HSE06 run on LaCuTeS in P2_1/c, no. 14, (011) surface, Te-terminated, with La beneath, from the bulk band edges finished: electron affinity = 3.2 eV
r2SCAN run on Ba3Sr4O7 in Immm, (011) surface, ending in half a plane of O over Sr, O, Sr, O and Ba, from the bulk band edges finished: electron affinity = 0.7 eV
r2SCAN run on La3Co2Al3 in C2/m, (20-1) surface, ending in half a plane of La over La and Al finished: work function = 2.6 eV
r2SCAN run on Er5NiPb3 in P6_3/mcm, no. 193, (10-10) surface, Pb-terminated, with Er beneath finished: outer atoms move out from slab middle (Pb) = -0.08 Å